First-principles data

- tetragonal Cr4GaAl (space group P4/mmm): r²SCAN CIE 1976 lightness 77, CIE a* -3, colour coordinate b* -1, chroma in the CIE L*a*b* colour space 3
- CrMn4Co3 (space group P4/mmm): r²SCAN CIE 1976 lightness 76, CIE a* 0.00, colour coordinate b* -2, chroma in the CIE L*a*b* colour space 2
- tetragonal BaIrSnGe2 (space group I4mm): r²SCAN CIE 1976 lightness 73, CIE a* 9, colour coordinate b* -1, chroma in the CIE L*a*b* colour space 9
- tetragonal SrNiPdAs2 (space group I4/mmm): r²SCAN CIE 1976 lightness 74, CIE a* 5, colour coordinate b* 4, chroma in the CIE L*a*b* colour space 6
- hexagonal YNi6Ga4 (space group P-6m2): r²SCAN CIE 1976 lightness 79, CIE a* 1, colour coordinate b* 13, chroma in the CIE L*a*b* colour space 13
- monoclinic CuNb4Se8 (space group C2/m): r²SCAN+rVV10 CIE 1976 lightness 68, CIE a* -2, colour coordinate b* -3, chroma in the CIE L*a*b* colour space 3
- tetragonal Mn7GaN2 (space group P4/mmm): r²SCAN CIE 1976 lightness 73, CIE a* 1, colour coordinate b* 4, chroma in the CIE L*a*b* colour space 4
- EuAg4Sb2 (space group R-3m): r²SCAN CIE 1976 lightness 75, CIE a* 0.00, colour coordinate b* 4, chroma in the CIE L*a*b* colour space 4
- hexagonal CaNi6Si4 (space group P-6m2): r²SCAN CIE 1976 lightness 77, CIE a* -3, colour coordinate b* 7, chroma in the CIE L*a*b* colour space 7
- cubic LiGd2Ru (space group Fm-3m): r²SCAN CIE 1976 lightness 75, CIE a* -2, colour coordinate b* 5, chroma in the CIE L*a*b* colour space 5
- hexagonal Fe3Al (space group P6_3/mmc): r²SCAN CIE 1976 lightness 81, CIE a* 1, colour coordinate b* 3, chroma in the CIE L*a*b* colour space 3
- tetragonal BaCaRh2Si2 (space group P4mm): r²SCAN+rVV10 CIE 1976 lightness 73, CIE a* 1, colour coordinate b* 9, chroma in the CIE L*a*b* colour space 9
- Ba5PbI4 (space group I4/m): r²SCAN+rVV10 CIE 1976 lightness 55, CIE a* 2, colour coordinate b* 5, chroma in the CIE L*a*b* colour space 5
- Sc5Ga3 (space group P63/mcm): r²SCAN CIE 1976 lightness 76, CIE a* 4, colour coordinate b* 12, chroma in the CIE L*a*b* colour space 13
- monoclinic Y4SnBiSe2 (space group P2/m): r²SCAN+rVV10 CIE 1976 lightness 67, CIE a* -1, colour coordinate b* -2, chroma in the CIE L*a*b* colour space 2
- tetragonal ZrTi2Fe (space group P4/mmm): r²SCAN CIE 1976 lightness 80, CIE a* 0.00, colour coordinate b* 3, chroma in the CIE L*a*b* colour space 3
- orthorhombic BaPtAl (space group Pnma): r²SCAN CIE 1976 lightness 79, CIE a* -1, colour coordinate b* 4, chroma in the CIE L*a*b* colour space 4
- Ta2Ru3Pt3 (space group Pmmm): r²SCAN CIE 1976 lightness 82, CIE a* -1, colour coordinate b* 0.00, chroma in the CIE L*a*b* colour space 1
- rhombohedral In3Sn3Se8 (space group R-3m): r²SCAN+rVV10 CIE 1976 lightness 64, CIE a* -3, colour coordinate b* -4, chroma in the CIE L*a*b* colour space 5
- tetragonal LaY3Pd12 (space group P4/mmm): r²SCAN CIE 1976 lightness 75, CIE a* -1, colour coordinate b* -7, chroma in the CIE L*a*b* colour space 7
- monoclinic Ir3Cu (space group C2/m): r²SCAN CIE 1976 lightness 89, CIE a* 1, colour coordinate b* 2, chroma in the CIE L*a*b* colour space 3
- tetragonal ScMg4 (space group I4/m): r²SCAN CIE 1976 lightness 83, CIE a* 3, colour coordinate b* -6, chroma in the CIE L*a*b* colour space 6
- Cr2MnFe (space group F-43m): r²SCAN CIE 1976 lightness 78, CIE a* -1, colour coordinate b* -2, chroma in the CIE L*a*b* colour space 2
- tetragonal Zn2InSn2 (space group P4/mbm): r²SCAN CIE 1976 lightness 95, CIE a* 0.00, colour coordinate b* 0.00, chroma in the CIE L*a*b* colour space 1